Calculated properties

crystal  case  method  remark  adsorption energy (negative if bound) [eV]
1,3-dimethylimidazol-2-ylidene adsorbed on amorphous SiO2 with 2.1 OSiMe3 and 2.1 OH per nm²  coverage 0.69 per nm², intact  ωB97M-V//r²SCAN+rVV10  not checked against measurements; distant slab atoms move, so it may depend on the cell's size; one small patch, and a learned potential made the glass; the surface is metastable, as it has a lower form; at best metastable, as a reacted form is lower in r2SCAN+rVV10; a bond of the surface opens  -0.75